Computed values

[r2SCAN+rVV10] clean Si(001)-2×1 having a lone phosphorus atom in the subsurface position just under the site, reaction GeH4(g) → GeH3* + H* (dissociative adsorption) at the two atoms of one dimer (bare Si and bare Si), 2.36 nm² surface cell: Ge-Si distance at the transition state (a bond that the reaction forms) = 3.04 Å, H-Si distance at the transition state (a bond that the reaction forms) = 1.59 Å, Ge-H distance at the transition state (a bond that the reaction breaks) = 1.84 Å, lower bound on the transition state's imaginary frequency = 265 cm-1
[r2SCAN+rVV10] otherwise H-covered Si(110), reaction GeH4(g) → GeH3* + H* (dissociative adsorption; GeH3 goes to the Si atom and H to the Ge atom) at two bonded surface atoms (bare Si and bare Ge), 1.25 nm² cell: Ge-Si distance at the transition state (a bond that the reaction forms) = 2.64 Å, H-Ge distance at the transition state (a bond that the reaction forms) = 2.21 Å, Ge-H distance at the transition state (a bond that the reaction breaks) = 1.90 Å, lower bound on the transition state's imaginary frequency = 590 cm-1
[r2SCAN+rVV10] bare silicon (001) wafer surface, 2×1 reconstructed, reaction GeH2(g) → GeH2* (addition to dangling bonds; the Ge atom bridges the two sites) at neighbouring atoms of two dimers in one row (bare Si and bare Si), 2.36 nm² surface cell: Ge-Si distance at the transition state (a bond that the reaction forms, shorter of two) = 2.41 Å, Ge-Si distance at the transition state (a bond that the reaction forms, longer of two) = 3.01 Å, lower bound on the transition state's imaginary frequency = 134 cm-1
[r2SCAN+rVV10] clean Si(001)-2x1, one As in the nearest non-bonded like site of the top layer, reaction GeH4(g) → GeH3* + H* (dissociative adsorption) at the two atoms of one dimer (bare Si and bare Si), 2.36 nm² surface cell: Ge-Si distance at the transition state (a bond that the reaction forms) = 3.00 Å, H-Si distance at the transition state (a bond that the reaction forms) = 1.59 Å, Ge-H distance at the transition state (a bond that the reaction breaks) = 1.82 Å, lower bound on the transition state's imaginary frequency = 228 cm-1